Simulation summary

C15 ScAl2 in Fd-3m by DFT (r2SCAN) -> heat of formation -0.53 eV per atom [experiment: formation enthalpy -141.6 kJ/mol (reaction calorimetry)]
Nb5Sb4 in I4/m by DFT (r2SCAN) -> heat of formation -0.37 eV per atom
La3 Lu3 Mo1 Sb2 in No. 189 by DFT-PBEsol -> heat of formation -0.57 eV per atom
Al5 Ba1 Ir4 in No. 129 by r2SCAN+rVV10 -> heat of formation -0.78 eV per atom
Nb1 Rb3 S3 Te1 in No. 1 by r2SCAN+rVV10 -> heat of formation -1.33 eV per atom
Ca12 Ir1 Pb4 in No. 229 by DFT (r2SCAN) -> heat of formation -0.43 eV per atom
Fr3Ga13As10 in Pm-3, no spin by r2SCAN+rVV10 -> heat of formation -0.38 eV per atom
K2 O12 Sn2 W3 in No. 199 by DFT (r2SCAN) -> heat of formation -2.13 eV per atom